Simulation summary

Task: estimate the PBEsol + Boltzmann transport result for D022 Al3Hf(112) roughened by 0.5 monolayer of its own atoms on random lattice sites (mean value from 2 model surfaces, 116 Å² per periodic surface cell) (remark: the same calculation in r2SCAN missed its lab check on pure metals).
Answer: drift-momentum loss fraction 1 − p on electron scattering (specular = 0) 0.864, current-direction-averaged slope of film resistivity versus inverse thickness per surface, thick-film limit 22.83 μΩ cm nm, resistivity size-effect coefficient per surface, Δρ × t, thick-film limit, transport along [11-1] 26.62 μΩ cm nm and resistivity size-effect coefficient per surface, Δρ × t, thick-film limit, transport along [1-10] 19.01 μΩ cm nm

Task: estimate the PBEsol + Boltzmann transport result for L10 TiAl(111) under a thin melt-quenched Al2O3 layer (layer of 49 atoms per nm², mean of 2 samples, 111 Å² surface cell) (remark: the same calculation in r2SCAN missed its lab check on pure metals; a learned potential made the layer).
Answer: drift-momentum loss fraction 1 − p on electron scattering (specular = 0) 0.905, current-direction-averaged slope of film resistivity versus inverse thickness per surface, thick-film limit 16.07 μΩ cm nm, resistivity size-effect coefficient per surface, Δρ × t, thick-film limit, transport along [1-10] 11.74 μΩ cm nm and resistivity size-effect coefficient per surface, Δρ × t, thick-film limit, transport along [11-2] 20.40 μΩ cm nm